Simulation summary

- cubic perovskite rubidium trichloromanganate: r²SCAN bulk modulus 36 GPa
- Cd3Mg2Se5 [Imm2, No. 44]: SevenNet-0+D3(BJ) (machine-learned potential) bulk modulus 49 GPa
- Mg4ZrNbFe2Rh8 [I4/mmm, No. 139]: PET-OMat-S (machine-learned potential) bulk modulus 158 GPa
- InAl3STe5 [Cm], on the lattice of InSb3STe5: r²SCAN+rVV10 (remark: doubtful: a control may not isolate what it is meant to, or may not be quite as described) bulk modulus 15 GPa
- HfFeRhTl [F-43m, No. 216]: MACE-MPA-0 (machine-learned potential) bulk modulus 147 GPa
- Cd3HfRh8 [P3m1]: PBEsol bulk modulus 201 GPa
- MoCo7 [P-6m2, No. 187]: r²SCAN (remark: doubtful) bulk modulus 207 GPa
- BaPd2Si [Pmmn, No. 59]: MACE-MPA-0 (machine-learned potential) bulk modulus 57 GPa
- MnGa2S2Se2 [P1, No. 1]: PBEsol bulk modulus 40 GPa
- RhPdP [P4/nmm, No. 129]: r²SCAN bulk modulus 179 GPa
- Hf3SnSi [Cmmm]: PET-OMat-S (machine-learned potential) bulk modulus 122 GPa
- Cd3GeTe4 [Pm-3m, No. 221]: PBEsol bulk modulus 57 GPa
- barium zinc tungstate [Fm-3m, No. 225]: PBEsol bulk modulus 143 GPa
- AgSbSn [R-3m, No. 166]: PET-OMat-S (machine-learned potential) (remark: doubtful: it relaxed to a cell whose proportions differ from the given one's by over 8%) bulk modulus 54 GPa
- Zr3PtNiAgAl3 [P-6, No. 174]: MACE-MPA-0 (machine-learned potential) bulk modulus 127 GPa
- TiMnIrSn [F-43m, No. 216]: MACE-MPA-0 (machine-learned potential) bulk modulus 142 GPa